First-principles data

## Si substituting for C near the interface of nitrided SiO₂ with 4H-SiC(11-20), 3.8 Å into the 4H-SiC from interface 2, at a site bonded to 4 Si
TASK results
remark: one site in one model; shallow levels aren't counted
most stable defect charge state at the valence-band edge of 4H-SiC: 1 e
stable charge state for E_F at the 4H-SiC conduction band minimum: 0.00 e